Computed values

* gaseous MgCp(NHtBu), name: (tert-butylamido)(cyclopentadienyl)magnesium: ωB97M-V//ωB97X-D3(BJ) cation energy change on optimisation from the neutral molecule's geometry -0.25 eV
* gaseous Sb(NHMe)3, name: tris(methylamido)antimony: ωB97M-V//ωB97X-D3(BJ) cation energy change on optimisation from the neutral molecule's geometry -0.50 eV
* gaseous Cu(nacnac)(N2), name: (N,N'-dimethyl-2,4-pentanediiminato)(dinitrogen)copper: ωB97M-V//ωB97X-D3(BJ) cation energy change on optimisation from the neutral molecule's geometry -0.10 eV